DFT results

compound; symmetry; theory; result
Rh6YSb4; No. 187; r2SCAN; "states at the Fermi level per eV per atom of its element (Y 4d) 0.47; states at the Fermi level per eV per atom of its element (Rh 4d) 0.60; states at the Fermi level per eV per atom of its element (Sb 5s) 0.018; states at the Fermi level per eV per atom of its element (Sb 5p) 0.26"
Ag7Zn5Sn; Imm2; r2SCAN; "states at the Fermi level per eV per atom of its element (Ag 4d) 0.037; states at the Fermi level per eV per atom of its element (Zn 3d) 0.005; states at the Fermi level per eV per atom of its element (Sn 5s) 0.078; states at the Fermi level per eV per atom of its element (Sn 5p) 0.53"
Al4TaSc; No. 216; r2SCAN; "states at the Fermi level per eV per atom of its element (Sc 3d) 0.12; states at the Fermi level per eV per atom of its element (Ta 5d) 0.37; states at the Fermi level per eV per atom of its element (Al 3p) 0.012"
Al5Ir6Mn; No. 65; r2SCAN; "states at the Fermi level per eV per atom of its element (Mn 3d) 0.19; states at the Fermi level per eV per atom of its element (Ir 5d) 0.16; states at the Fermi level per eV per atom of its element (Al 3p) 0.051"
FeCu2Ba2O6; No. 12; r2SCAN+U; "states at the Fermi level per eV per atom of its element (Ba 5d) 0.023; states at the Fermi level per eV per atom of its element (Cu 3d) 0.29; states at the Fermi level per eV per atom of its element (Fe 3d) 0.14; states at the Fermi level per eV per atom of its element (O 2p) 0.26"
PtTi2Si2; No. 12; r2SCAN; "states at the Fermi level per eV per atom of its element (Ti 3d) 1.11; states at the Fermi level per eV per atom of its element (Pt 5d) 0.23; states at the Fermi level per eV per atom of its element (Si 3p) 0.13"
Zr3Ti2Ir3; P63/mcm; r2SCAN; "states at the Fermi level per eV per atom of its element (Zr 4d) 0.83; states at the Fermi level per eV per atom of its element (Ti 3d) 1.04; states at the Fermi level per eV per atom of its element (Ir 5d) 0.21"
Al6PtIr5; No. 65; r2SCAN; "states at the Fermi level per eV per atom of its element (Ir 5d) 0.32; states at the Fermi level per eV per atom of its element (Pt 5d) 0.16; states at the Fermi level per eV per atom of its element (Al 3p) 0.097"
ZnRhNb; No. 194; r2SCAN; "states at the Fermi level per eV per atom of its element (Nb 4d) 1.25; states at the Fermi level per eV per atom of its element (Rh 4d) 0.62; states at the Fermi level per eV per atom of its element (Zn 3d) 0.014"
CrTa4Se4; Pbam; r2SCAN+rVV10; "states at the Fermi level per eV per atom of its element (Cr 3d) 0.18; states at the Fermi level per eV per atom of its element (Ta 5d) 0.26; states at the Fermi level per eV per atom of its element (Se 4p) 0.055"
LaPtGa2Si; I4mm; r2SCAN; "states at the Fermi level per eV per atom of its element (La 5d) 0.35; states at the Fermi level per eV per atom of its element (La 4f) 0.076; states at the Fermi level per eV per atom of its element (Pt 5d) 0.13; states at the Fermi level per eV per atom of its element (Ga 4s) 0.057; states at the Fermi level per eV per atom of its element (Ga 4p) 0.21; states at the Fermi level per eV per atom of its element (Si 3p) 0.20"
SnAg2La2Si; No. 156; r2SCAN; "states at the Fermi level per eV per atom of its element (La 5d) 0.21; states at the Fermi level per eV per atom of its element (La 4f) 0.016; states at the Fermi level per eV per atom of its element (Ag 4d) 0.020; states at the Fermi level per eV per atom of its element (Sn 5s) 0.002; states at the Fermi level per eV per atom of its element (Sn 5p) 0.062; states at the Fermi level per eV per atom of its element (Si 3p) 0.056"
AgPt2Y4; No. 166; r2SCAN; "states at the Fermi level per eV per atom of its element (Y 4d) 0.73; states at the Fermi level per eV per atom of its element (Pt 5d) 0.18; states at the Fermi level per eV per atom of its element (Ag 4d) 0.086"
La2GaBi; Cmcm; r2SCAN+rVV10; "states at the Fermi level per eV per atom of its element (La 5d) 0.53; states at the Fermi level per eV per atom of its element (La 4f) 0.049; states at the Fermi level per eV per atom of its element (Ga 4s) 0.005; states at the Fermi level per eV per atom of its element (Ga 4p) 0.39; states at the Fermi level per eV per atom of its element (Bi 6s) 0.002; states at the Fermi level per eV per atom of its element (Bi 6p) 0.086"
Rh5VNb2; No. 55; r2SCAN; "states at the Fermi level per eV per atom of its element (Nb 4d) 0.37; states at the Fermi level per eV per atom of its element (V 3d) 1.01; states at the Fermi level per eV per atom of its element (Rh 4d) 0.36"
PtPd8As2; No. 12; r2SCAN; "states at the Fermi level per eV per atom of its element (Pd 4d) 0.45; states at the Fermi level per eV per atom of its element (Pt 5d) 1.22; states at the Fermi level per eV per atom of its element (As 4s) 0.13; states at the Fermi level per eV per atom of its element (As 4p) 0.40"
Al3Zn5Dy; No. 139; r2SCAN; "states at the Fermi level per eV per atom of its element (Dy 5d) 0.43; states at the Fermi level per eV per atom of its element (Zn 3d) 0.007; states at the Fermi level per eV per atom of its element (Al 3p) 0.17"
ZrNiSe2; No. 10; r2SCAN; "states at the Fermi level per eV per atom of its element (Ni 3d) 0.16; states at the Fermi level per eV per atom of its element (Zr 4d) 0.16; states at the Fermi level per eV per atom of its element (Se 4p) 0.046"
TcCeAsN; No. 129; r2SCAN; "states at the Fermi level per eV per atom of its element (Ce 5d) 0.037; states at the Fermi level per eV per atom of its element (Ce 4f) 0.18; states at the Fermi level per eV per atom of its element (Tc 4d) 0.99; states at the Fermi level per eV per atom of its element (As 4s) 0.003; states at the Fermi level per eV per atom of its element (As 4p) 0.072; states at the Fermi level per eV per atom of its element (N 2p) 0.009"
RaLaBr4; C2/c; r2SCAN+rVV10; "states at the Fermi level per eV per atom of its element (Ra 6d) 0.014; states at the Fermi level per eV per atom of its element (La 5d) 0.27; states at the Fermi level per eV per atom of its element (La 4f) 0.22; states at the Fermi level per eV per atom of its element (Br 4p) 0.003"
Sc4O; Cmce; r2SCAN; "states at the Fermi level per eV per atom of its element (Sc 3d) 0.86; states at the Fermi level per eV per atom of its element (O 2p) 0.036"
Sr2Rh4InGe3; P-4m2; r2SCAN; "states at the Fermi level per eV per atom of its element (Sr 4d) 0.33; states at the Fermi level per eV per atom of its element (Rh 4d) 0.46; states at the Fermi level per eV per atom of its element (In 5s) 0.073; states at the Fermi level per eV per atom of its element (In 5p) 0.40; states at the Fermi level per eV per atom of its element (Ge 4s) 0.049; states at the Fermi level per eV per atom of its element (Ge 4p) 0.38"
K3NpZr2S6; C2/m; r2SCAN; "states at the Fermi level per eV per atom of its element (Np 6d) 0.36; states at the Fermi level per eV per atom of its element (Np 5f) 0.099; states at the Fermi level per eV per atom of its element (Zr 4d) 0.69; states at the Fermi level per eV per atom of its element (S 3p) 0.046"
Ru2MnTa; No. 123; r2SCAN; "states at the Fermi level per eV per atom of its element (Ta 5d) 0.16; states at the Fermi level per eV per atom of its element (Mn 3d) 0.31; states at the Fermi level per eV per atom of its element (Ru 4d) 0.47"